Computed values

In2GaBi3 (I-4m2) (on the lattice of In2GaSb3) was studied in HSE06, where its density of states within about 0.2 eV of the Fermi level equals 0.019 states/eV per atom.

Hf4GaSi (I422) was studied in MS2, where its density of states within about 0.2 eV of the Fermi level equals 0.645 states/eV per atom.

AgCo₂Al₃ (P4/mmm, #123) was studied in MS-B86bl, where its density of states within about 0.2 eV of the Fermi level equals 0.474 states/eV per atom.

Within HSE12, platinum digermanide (Pnnm, #58) (+1.2% uniaxial strain along [001]) is found to have a density of states within about 0.2 eV of the Fermi level of 0.245 states/eV per atom, an energy relative to the unstrained cell of 1.269 meV/atom and a uniaxial stress, positive in tension of 1.608 GPa.

Co₇In (Fm-3m, #225) was studied in HSEsol, where its density of states within about 0.2 eV of the Fermi level equals 0.442 states/eV per atom, its spin polarisation near the Fermi level equals -40.47 % and its largest spin moment on one atom equals 1.871 μB.

RuCo₅ (Cmmm, #65) was studied in LDA, where its density of states within about 0.2 eV of the Fermi level equals 1.822 states/eV per atom, its spin polarisation near the Fermi level equals -11.27 % and its largest spin moment on one atom equals 1.288 μB.

Within AM05, HfLuB4 (Pmmm) is found to have a density of states within about 0.2 eV of the Fermi level of 0.192 states/eV per atom.

LuPtP (P-6m2) was studied in PBEsol, where its density of states within about 0.2 eV of the Fermi level equals 0.366 states/eV per atom, its mean Fermi velocity equals 5.992 10⁵ m/s, its Drude plasma energy (mean over directions) equals 4.647 eV, its Drude plasma energy (in the basal plane) equals 4.397 eV, its Drude plasma energy (along c) equals 5.111 eV and its resistivity times mean free path, ρλ (mean over directions) equals 15.67 10⁻¹⁶ Ω m².

MoCo (P4/mmm, #123) (on the lattice of MoIr) was studied in PBEsol, where its density of states within about 0.2 eV of the Fermi level equals 0.828 states/eV per atom, its mean Fermi velocity equals 4.343 10⁵ m/s and its largest spin moment on one atom equals 0.000 μB.

AgAl4 (C2/m) (on the lattice of AgZn4) was studied in optPBE-vdW, where its density of states within about 0.2 eV of the Fermi level equals 0.353 states/eV per atom.

Within r2SCAN, ordered BaIn₀.₅Al₁.₅ (Cm, #8) is found to have a density of states within about 0.2 eV of the Fermi level of 0.118 states/eV per atom.

NbRh2Al (P4/mmm) (on the lattice of MoRh2Al) was studied in r2SCAN, where its density of states within about 0.2 eV of the Fermi level equals 0.490 states/eV per atom, its mean Fermi velocity equals 6.253 10⁵ m/s, its Drude plasma energy (mean over directions) equals 6.633 eV, its Drude plasma energy (in the basal plane) equals 6.557 eV, its Drude plasma energy (along c) equals 6.781 eV and its resistivity times mean free path, ρλ (mean over directions) equals 8.156 10⁻¹⁶ Ω m².

ScSnTe (P4/nmm, #129) (-1% biaxial strain in the (001) plane) was studied in TM, where its density of states within about 0.2 eV of the Fermi level equals 0.468 states/eV per atom, its energy relative to the unstrained cell equals 2.446 meV/atom and its mean in-plane stress, positive in tension equals -1.535 GPa.

ZrWIr₆ (P4/mmm, #123) was studied in WC, where its density of states within about 0.2 eV of the Fermi level equals 0.398 states/eV per atom.

Within r2SCAN, titanium(III) phosphide (P-6m2, #187) is found to have a density of states within about 0.2 eV of the Fermi level of 0.322 states/eV per atom, a mean Fermi velocity of 3.772 10⁵ m/s, a spin polarisation near the Fermi level of 15.97 % and a largest spin moment on one atom of 0.629 μB.

Within PBEsol, BaAlGaSn₂ (I-4m2, #119) (on the lattice of BaMgGaSn2) is found to have a density of states within about 0.2 eV of the Fermi level of 0.382 states/eV per atom, a Drude plasma energy (mean over directions) of 4.766 eV, a Drude plasma energy (in the basal plane) of 4.890 eV, a Drude plasma energy (along c) of 4.510 eV, a resistivity times mean free path, ρλ (mean over directions) of 18.01 10⁻¹⁶ Ω m² and a resistivity times mean free path, ρλ (in the basal plane) of 17.53 10⁻¹⁶ Ω m².

Within PBEsol, MgCaNi2P2 (P-3m1) is found to have a density of states within about 0.2 eV of the Fermi level of 0.433 states/eV per atom, a shear modulus (Hill average) of 60.08 GPa, a Young's modulus (Hill average) of 151.1 GPa, an elastic constant C11 of 228.9 GPa, an elastic constant C12 of 65.46 GPa and an elastic constant C13 of 64.27 GPa.

Within r2SCAN, MgMo₂Pt₃ (P4/mmm, #123) (remark: doubtful: the average over energy may be far from the value at the Fermi level itself, and can even change the other way) is found to have a density of states within about 0.2 eV of the Fermi level of 0.664 states/eV per atom.

cobalt mononitride (F-43m, #216) was studied in AM05, where its density of states within about 0.2 eV of the Fermi level equals 0.703 states/eV per atom and its mean Fermi velocity equals 5.087 10⁵ m/s.

Within r2SCAN, Ta2NbGe6 (C222) is found to have a density of states within about 0.2 eV of the Fermi level of 0.375 states/eV per atom.

Within PBEsol, TaVAl2 (P4/mmm) is found to have a density of states within about 0.2 eV of the Fermi level of 0.572 states/eV per atom, a mean Fermi velocity of 3.347 10⁵ m/s, an elastic constant C11 of 341.8 GPa, an elastic constant C12 of 32.39 GPa, an elastic constant C13 of 112.6 GPa and an elastic constant C33 of 226.9 GPa.

Within HISS, NbMo3Ru4 (P-6m2) is found to have a density of states within about 0.2 eV of the Fermi level of 0.684 states/eV per atom.

Within HSE06, V4GaSnC2 (P-6m2) is found to have a density of states within about 0.2 eV of the Fermi level of 0.402 states/eV per atom.

TiSnTe₄ (P3m1, #156) was studied in HSE06+D3(BJ), where its density of states within about 0.2 eV of the Fermi level equals 0.309 states/eV per atom, its shear modulus (Hill average) equals 18.79 GPa, its Young's modulus (Hill average) equals 48.41 GPa, its elastic constant C11 equals 83.08 GPa, its elastic constant C12 equals 30.33 GPa and its elastic constant C13 equals 20.37 GPa.